Simulation summary

[LDA] VSi2 (I4/mmm), neutral V-on-Si antisite, 27-atom cell: average DOS within approximately ±0.4 eV of the Fermi level = 0.490 states/eV per atom